First-principles data

Formula & Symmetry & Functional & Result \\
\hline
LaCd$_{2}$SbO$_{6}$ & P4$_{2}$/n & DFT (r2SCAN) & conduction-band effective mass 0.29 m_e \\
LiSnSb & R3m & DFT (r2SCAN) & E$_{form}$ -0.28 eV per atom \\
AlReO5 & Cc & hybrid DFT (HSE06) & calculated min. direct gap 3.58 eV \\
Na$_{2}$AlBS$_{4}$ & I-42m & DFT (r2SCAN) & volume 20.0 Å³/atom \\